DFT results

α-quartz SiO2(0001) surface with a geminal silanol density of 9.7 nm⁻², ordered monolayer of the aminosilane C15H35NSi (O-H* + R-SiMe2(NMe2) → O-SiMe2R* + HNMe2, R = undecyl), Γ = 1.95 molecules nm⁻², 2/cell | optB88-vdW on rev-vdW-DF2 geometries (remark: this kind of calculation missed its lab check; such changes were mostly too negative) | coating-induced work function change Δφ from the vacuum level shift under flat-band conditions: -0.89 eV
bare Cu(111), ordered monolayer of C6H6O (R-OH → RO* + ½ H2, R = phenyl), 5.21 molecules per nm², 2 per cell | BEEF-vdW on rev-vdW-DF2 geometries (remark: this kind of calculation missed its lab check; such changes were mostly too negative) | work function change upon coating: -0.82 eV
alpha-phase Al2O3 with a clean exposed (0001) plane, ordered monolayer of the alcohol C8H18O (R-OH → RO* + H*, R = octyl, H* on a surface anion), Γ = 5.11 molecules nm⁻², 1/cell | BEEF-vdW on rev-vdW-DF2 geometries (remark: this kind of calculation missed its lab check; such changes were mostly too negative) | coating-induced work function change Δφ from the vacuum level shift under flat-band conditions: 1.31 eV
bare monoclinic HfO2(001), ordered monolayer of the phosphonic acid C10H6F17O3P (R-PO(OH)2 → RPO3H* + H*, R = 1H,1H,2H,2H-perfluorodecyl, H* on a surface anion), 1.9 molecules per nm², 1 per cell | optB88-vdW on rev-vdW-DF2 geometries (remark: this kind of calculation missed its lab check; such changes were mostly too negative; protons moved, so the layer isn't quite the equation's product; includes a rearrangement of the surface; the reference surface relaxed to a lower form) | coating-induced work function change Δφ from the vacuum level shift under flat-band conditions: -0.80 eV